Calculated properties

PBEsol on HSE06 geometries predicts that a lanthanum–niobium defect pair (LaZr–NbZr) in monoclinic O$_{2}$Zr [#14] (charge +1, spin 1/2, about C1 symmetry, nucleus: Zr with 7 O at 2.01 to 2.50 Å, 2.21 Å from the atom with the most spin) (remark: a lower, rearranged state exists) has a quadrupole coupling eQVzz/h of ⁹¹Zr of -53.5 MHz and a net spin on the atom (in its Voronoi cell) of -0.011 electrons.